Simulation summary

## first-order saddle point on the gas-phase ligand-exchange pathway from Al(CH3)2Cl + BCl3 to Al(CH3)Cl2 + BCl2CH3, singlet reaction channel
ωB97X-D3(BJ) results
B···C separation in the nascent bond: 2.43 angstrom
Mayer bond order (MBO) of the B–C bond being formed: 0.25

## pre-reactive complex for gas-phase ligand exchange between SiHCl(CH3)2 and BH3 to form SiH2ClCH3 and BH2CH3, spin multiplicity 1
ωB97X-D3(BJ) results
B–C distance (bond formed in the reaction): 3.18 angstrom
Mayer bond order of the new B–C bond made by the reaction: 0.00

## gaseous BMe2(NiPr2), name: (diisopropylamino)dimethylborane
ωB97X-D3(BJ) results
B–C distance (center to ligand): 1.599 angstrom
r(B-N): 1.410 angstrom
θ(C–B–C): 115 °
smallest carbon–boron–nitrogen angle: 120 °
largest ∠C–B–N: 125 °